Crystal, Symmetry, System, Theory, Remark, Result
Ir, Fm-3m, "slip by 1/6[11-2] on (111), under 2% compressive biaxial strain in the plane", r2SCAN, not checked against measurements, "unstable stacking fault energy γ_usf with relaxation only normal to the slip plane 718 mJ/m²; normalised shear displacement at the peak of the γ-line, out-of-plane relaxation only 0.6; theoretical shear strength from the maximum slope of the γ-surface slip path, with relaxation only perpendicular to the slip plane 13.04 GPa; generalized stacking fault energy (GSFE) at the end of the slip path, relaxed only normal to the fault plane 452 mJ/m²"
GeO2, P42/mnm, "slip by [001] on (110), between atomic planes 0.70 Å apart", PBEsol on r2SCAN geometries, not checked against measurements, γus (normal and lateral relaxation) 1865 mJ/m²
CoSi2, Fm-3m, "slip by 1/2[1-10] on (111), between atomic planes 1.52 Å apart, under 3% tensile strain along the plane's normal, counting the work against that constant stress", PBEsol on r2SCAN geometries, not checked against measurements, γus (normal and lateral relaxation) 1572 mJ/m²
Ru, P63/mmc, "γ-line for a rigid shift of 1/3[1-100] on the (0001) plane, biaxially stretched by 2% in the plane", RPBE on r2SCAN geometries, not checked against measurements, "unstable stacking fault energy γ_usf with relaxation only normal to the slip plane 926 mJ/m²; generalized stacking fault energy (GSFE) at the end of the slip path, relaxed only normal to the fault plane 647 mJ/m²"
ZnS, P63mc, "γ-line for a rigid shift of 1/3[-1-123] on the (11-22) plane, slip between atomic layers separated by 1.22 Å", r2SCAN, not checked against measurements, "unstable stacking fault energy γ_usf with relaxation only normal to the slip plane 1320 mJ/m²; normalised shear displacement at the peak of the γ-line, out-of-plane relaxation only 0.73; theoretical shear strength from the maximum slope of the γ-surface slip path, with relaxation only perpendicular to the slip plane 12.63 GPa"
GaAs, P63mc, "γ-line for a rigid shift of 1/3[-12-10] on the (10-10) plane, short-spacing cut, adjacent atomic layers separated by 1.15 Å", HSE06 on r2SCAN geometries, not checked against measurements, γus (normal and lateral relaxation) 1652 mJ/m²
GaP, F-43m, "slip by 1/6[11-2] on (111), in the glide set, under 3% compressive strain along the plane's normal, counting the work against that constant stress", LDA on r2SCAN geometries, not checked against measurements, "unstable stacking fault energy γ_usf with relaxation only normal to the slip plane 1631 mJ/m²; generalized stacking fault energy (GSFE) at the end of the slip path, relaxed only normal to the fault plane 62.2 mJ/m²"
SiC, P63mc, "γ-line for a rigid shift of 1/3[-1100] on the (0001) plane, glide set of the 4H polytype, with 2×10²⁰ conduction electrons per cubic centimetre", r2SCAN, not checked against measurements, "unstable stacking fault energy γ_usf with relaxation only normal to the slip plane 3101 mJ/m²; normalised shear displacement at the peak of the γ-line, out-of-plane relaxation only 0.5; theoretical shear strength from the maximum slope of the γ-surface slip path, with relaxation only perpendicular to the slip plane 55.46 GPa; generalized stacking fault energy (GSFE) at the end of the slip path, relaxed only normal to the fault plane -1.0 mJ/m²"
W, Pm-3n, "shear displacement by [100] across the (001) plane, slip between atomic layers separated by 1.26 Å", LDA on r2SCAN geometries, not checked against measurements, unstable stacking fault energy γ_usf with relaxation only normal to the slip plane 3577 mJ/m²
Zr, P63/mmc, slip by 1/3[-1-123] on (11-22), r2SCAN, not checked against measurements, "unstable stacking fault energy γ_usf with relaxation only normal to the slip plane 1043 mJ/m²; normalised shear displacement at the peak of the γ-line, out-of-plane relaxation only 0.69; theoretical shear strength from the maximum slope of the γ-surface slip path, with relaxation only perpendicular to the slip plane 9.12 GPa"
Be, P63/mmc, γ-line for a rigid shift of 1/3[-12-10] on the (10-11) plane, r2SCAN, not checked against measurements, "unstable stacking fault energy γ_usf with relaxation only normal to the slip plane 1771 mJ/m²; normalised shear displacement at the peak of the γ-line, out-of-plane relaxation only 0.5; theoretical shear strength from the maximum slope of the γ-surface slip path, with relaxation only perpendicular to the slip plane 26.04 GPa"
AlNi, Pm-3m, shear displacement by [001] across the (110) plane, PBEsol on r2SCAN geometries, not checked against measurements, γus (normal and lateral relaxation) 749 mJ/m²
ZnO, P63mc, "γ-line for a rigid shift of 1/3[-12-10] on the (10-10) plane, 1.83 Å between the planes across the cut, 3% out-of-plane compressive strain, constant-stress enthalpy including the work done against the normal load", HSE06 on r2SCAN geometries, not checked against measurements, unstable stacking fault energy γ_usf with relaxation only normal to the slip plane 1256 mJ/m²
ZnSe, F-43m, "γ-line for a rigid shift of 1/6[11-2] on the (111) plane, glide set, 3% normal extension of the slip plane, enthalpy-type fault energy at the fixed normal stress this strain produces", HSE06 on r2SCAN geometries, not checked against measurements, "unstable stacking fault energy γ_usf with relaxation only normal to the slip plane 621 mJ/m²; generalized stacking fault energy (GSFE) at the end of the slip path, relaxed only normal to the fault plane 7.3 mJ/m²"
IrSi, Pnma, "slip by [001] on (010), between atomic planes 1.63 Å apart, axes b < a < c", PBEsol on r2SCAN geometries, not checked against measurements, unstable stacking fault energy γ_usf with relaxation only normal to the slip plane 1667 mJ/m²
CdS, P63mc, "slip by [0001] on (10-10), between atomic planes 2.40 Å apart", PBEsol on r2SCAN geometries, "not checked against measurements; a relaxation didn't converge; the crystal came apart on this path, so it's no barrier to slip", unstable stacking fault energy γ_usf with relaxation only normal to the slip plane 1155 mJ/m²